Computed values

transition-state theory on rev-vdW-DF2//r2SCAN+rVV10 run on O-precovered W(110) (θ = 0.5 ML, threefold hollows, 2×1 structure), reaction [C4H9S]* + MoCl5 → Cl* + [C4H9S]MoCl4* at a full inhibitor layer of butanethiol (bound by BuSH → C4H9S* + ½ H2; 5.3 per nm²), less one molecule per cell,, at a gas pressure of 10 Pa, in a 1.70 nm² simulation cell (remark: not checked against measurements; each molecule is taken to wait as the bound ion; from a constrained structure, not a true saddle; the adsorbed precursor is ionized, so this holds only at about one per cell; the product can fall back, so it assumes a further step that takes 1 s; the reference layer relaxed to a lower form; the top may be a constrained point on the way into the layer; with estimated vibrations) finished: log10(r_net / s⁻¹) per site at 250 °C, competing reactions neglected = -4.6, log10(r_net / s⁻¹) per site at 400 °C, competing reactions neglected = -6.6, log10(r_net / s⁻¹) per site at 550 °C, competing reactions neglected = -7.9
HSE06-D3(BJ)//r2SCAN+rVV10 run on amorphous SiO2 with 4.1 OH per nm², reaction O-[C10H23Si]* + HfCp(NMe2)3 → O-Hf(C5H5)(NMe2)2* + [C10H23Si]NMe2 (HfCp(NMe2)3 = (cyclopentadienyl)tris(dimethylamido)hafnium) at a full inhibitor layer of (dimethylamino)dimethyl(octyl)silane (bound by SiMe2(nOct)(NMe2) + H* → SiC10H23* + C2H7N; 2.8 per nm²), less one molecule per cell,, 1.45 nm² cell (remark: not checked against measurements; one patch of a glass that a learned potential made; the reference layer relaxed to a lower form; the slab has a lower form) finished: transition-state level, with the zero of energy at the separated reactants = 2.20 eV, E_a from the adsorbed state = 3.09 eV, final-state energy with products adsorbed, relative to reactants at infinite separation = 0.98 eV, overall reaction energy, separated reactants to separated products = 0.02 eV
transition-state theory on HSE06-D3(BJ)//r2SCAN+rVV10 run on β-Si3N4(0001) with 6.0 OH and 6.0 NH per nm², carrying the product of O-H* + Mo(MeCp)(CO)2(NO) → O-Mo(CO)2(NO)* + MeCpH, reaction Mo(CO)2(NO)* + H2 → MoH(CO)2(NO)* + H* (with that H on an atom that held the fragment), at a gas pressure of 10 Pa, in a 1.50 nm² simulation cell (remark: not checked against measurements; the precursor's own reaction is doubtful; the product can fall back, so it assumes a further step that takes 1 s; the slab has a lower form; with estimated vibrations) finished: log10(r_net / s⁻¹) per site at 150 °C, competing reactions neglected = -18.7, log10(r_net / s⁻¹) per site at 250 °C, competing reactions neglected = -17.1, log10(r_net / s⁻¹) per site at 350 °C, competing reactions neglected = -16.0, log10(r_net / s⁻¹) per site at 450 °C, competing reactions neglected = -15.2
ωB97M-V//r2SCAN+rVV10 run on a-HfO2 with 6.7 F/nm², reaction HfCl4 → HfCl3* + Cl*, slab cell with a surface area of 1.19 nm² (remark: r2SCAN+rVV10 missed its lab check on barriers; a lower path may exist; an unconfirmed saddle; one patch of a glass that a learned potential made; the saddle may be that of another motion; the slab has a lower form) finished: transition-state level, with the zero of energy at the separated reactants = -1.51 eV
transition-state theory on optB88-vdW//r2SCAN+rVV10 run on hydroxylated wurtzite ZnO(0001), with 5.6 bridging OH per nm², reaction MoCl5 → MoCl4* + Cl* at a full inhibitor layer of (dimethylamino)trimethylsilane (bound by SiMe3(NMe2) + H* → SiC3H9* + C2H7N; 2.8 per nm²), 1.44 nm² cell, gas at 10 Pa (remark: not checked against measurements; from a constrained structure, not a true saddle; in the adsorbed product the ligand only bridges to the surface; the polar slab has an unscreened field; the product can fall back, so it assumes a further step that takes 1 s; the top may be a constrained point on the way into the layer; with estimated vibrations) finished: log10(r_net / s⁻¹) per site at 250 °C, competing reactions neglected = -13.3, log10(r_net / s⁻¹) per site at 400 °C, competing reactions neglected = -13.6, log10(r_net / s⁻¹) per site at 550 °C, competing reactions neglected = -13.8
rev-vdW-DF2//r2SCAN+rVV10 run on clean (110) surface of molybdenum, reaction MoF6 → MoF4* + F* + F* at a full inhibitor layer of aniline (bound by aniline → C6H6N* + ½ H2; 2.6 per nm²), less one molecule per cell,, slab cell with a surface area of 1.54 nm² (remark: not checked against measurements) finished: final-state energy with products adsorbed, relative to reactants at infinite separation = -3.64 eV
r2SCAN+rVV10 run on clean (0001) surface of ruthenium, dimethylbis(methylcyclopentadienyl)hafnium adsorbed on a full inhibitor layer of aniline (bound by aniline → C6H6N* + ½ H2; 1.9 per nm²), less one molecule per cell,, slab cell with a surface area of 1.57 nm² (remark: not checked against measurements) finished: molecular ΔE_ads (negative for binding) = -2.28 eV
transition-state theory on rev-vdW-DF2//r2SCAN+rVV10 run on clean TiN(100), tricarbonyl(trimethylenemethane)ruthenium adsorbed on a full inhibitor layer of 1-octanethiol (bound by OctSH → C8H17S* + ½ H2; 5.6 per nm²), less one molecule per cell,, at a gas pressure of 10 Pa, in a 1.78 nm² simulation cell (remark: not checked against measurements; its electronic state is in doubt; the reference layer relaxed to a lower form; with estimated vibrations) finished: log10(equilibrium coverage) of the molecularly adsorbed species at 250 °C, as a fraction of sites and with reactions neglected = -10.7
r2SCAN+rVV10 run on H-terminated Si0.5Ge0.5(100)-(2×1) (one H per dimer atom), SiH3Cl adsorbed, slab cell with a surface area of 1.22 nm² (remark: one random arrangement of the alloy) finished: adsorption-induced dipole moment per cell, positive if its positive end points away from the surface = -0.11 e Å, ZPVE contribution to the adsorption energy = 0.02 eV, harmonic ΔS of adsorption at 250 °C and 1 bar = -133 J/(mol K)
HSE06-D3(BJ)//r2SCAN+rVV10 run on amorphous WO3 with 4.1 OH/nm² (model of the native oxide on W), reaction O-[C6H11]* + HfCl4 → O-HfCl3* + [C6H11]Cl at a full inhibitor layer of 3-hexyne (bound by hexyne + H* → C6H11*; 2.7 per nm²), less one molecule per cell,, slab cell with a surface area of 1.46 nm² (remark: not checked against measurements; its electronic state is in doubt; one patch of a glass that a learned potential made; other bonds change too) finished: final-state energy with products adsorbed, relative to reactants at infinite separation = -1.02 eV, overall reaction energy, separated reactants to separated products = -0.38 eV
transition-state theory on r2SCAN+rVV10 run on amorphous Al2O3 film surface with an areal OH density of 7.2/nm², reaction O-H* + SiCl4 → O-SiCl3* + HCl, at a gas pressure of 10 Pa, in a 1.11 nm² simulation cell (remark: this method missed its lab check on sticking probabilities; a lower path may exist; an adduct forms first, over the path's highest saddle; includes a surface proton's move; one patch of a glass that a learned potential made; other bonds change too; the slab has a lower form) finished: log10 of the forward prefactor in s⁻¹ at 250 °C, with the adsorbed state as the initial state = 12.5, log10 of the rate constant from the adsorbed state in s⁻¹ at 250 °C = 10.9
r2SCAN+rVV10 run on bare Cu(111), reaction C4H11O3Si* → C4H9* + H2O3Si* at a full inhibitor layer of butyltrihydroxysilane (bound by Si(nBu)(OH)3 → SiC4H11O3* + ½ H2; 5.4 per nm²), 1.48 nm² cell (remark: the reference surface relaxed to a lower form) finished: d_TS(Si–C) of the bond cleaved in the reaction = 2.62 angstrom, lower bound on the magnitude of the imaginary vibrational frequency at the transition state = 212 cm-1, ΔE_ZPE‡ = -0.08 eV
transition-state theory on optB88-vdW//r2SCAN+rVV10 run on OH-covered Cu2O(100) (5.6 bridging OH per nm²), a model for native Cu oxide, reaction O-H* + MoO2(acac)2 → O-MoO(OH)(acac)2* (MoO2(acac)2 = bis(acetylacetonato)dioxomolybdenum), at a gas pressure of 10 Pa, in a 1.43 nm² simulation cell (remark: r2SCAN+rVV10 missed its lab check on sticking probabilities; a higher saddle may lie on the way; an unconfirmed saddle; crowded by its periodic images; from a constrained structure, not a true saddle; with estimated vibrations) finished: log10 of the rate constant from the adsorbed state in s⁻¹ at 250 °C = 2.6
optB88-vdW//r2SCAN+rVV10 run on bare CoSi2(111) with the surface stacking sequence Si/Co/Si, reaction [C6H6N]* + MoCl5 → Cl* + [C6H6N]MoCl4 at a full inhibitor layer of aniline (bound by aniline → C6H6N* + H*; 3.6 per nm²), slab cell with a surface area of 1.10 nm² (remark: not checked against measurements; an unconfirmed saddle; the adsorbed precursor is ionized, so this holds only at about one per cell) finished: E_a from the adsorbed state = 1.80 eV
rev-vdW-DF2//r2SCAN+rVV10 run on amorphous MoO3 with 4.1 OH per nm² (a model of molybdenum's native oxide), reaction MoCl5 → MoCl4* + Cl* at a full inhibitor layer of bis(dimethylamino)dimethylsilane (bound by SiMe2(NMe2)2 + H* → SiC4H12N* + C2H7N; 2.0 per nm²), 1.46 nm² cell (remark: not checked against measurements; a structure isn't fully relaxed; an unconfirmed saddle; one patch of a glass that a learned potential made) finished: E_a from the adsorbed state = 0.10 eV
r2SCAN+rVV10 run on wurtzite CoO(0001) with 5.7 bridging OH per nm² (a model of cobalt's native oxide), reaction Ru(tmm)(CO)3 → Ru(tmm)(CO)2* + CO (Ru(tmm)(CO)3 = tricarbonyl(trimethylenemethane)ruthenium) at a full inhibitor layer of 3-hexyne (bound by hexyne + H* → C6H11*; 2.8 per nm²), 1.40 nm² cell (remark: not checked against measurements; from a constrained structure, not a true saddle) finished: transition-state level, with the zero of energy at the separated reactants = 3.92 eV, E_a from the adsorbed state = 4.32 eV, change in transition-state energy due to the inhibitor (inhibited − uninhibited, most favorable site on each) = 3.23 eV